When orthorhombic Mn2Ir (space group Cmmm) is calculated with r²SCAN, the magnetisation with spins free to turn is 0.07 T and the lead of the lowest order, collinear or not, over parallel spins is 330 meV per magnetic atom.

When Ni2GaSbO6 (space group R3) is calculated with r2SCAN+U, the shear modulus is 95 GPa and the Young's modulus is 246 GPa.

When orthorhombic Y2SeO6 (space group P2_12_12_1) is calculated with DD-RSH-CAM with spin-orbit coupling, the calculated band gap is 6.2 eV.

When tetragonal Ca2BeN2 (space group I4/mmm) is calculated with HSE06, the calculated band gap is 2.0 eV.